According to derived from the RPA on formation and cohesion (on PBEsol's orbitals), niobium monophosphide (NbP) [I41md] has a RPA formation energy per P atom of -2.18 eV.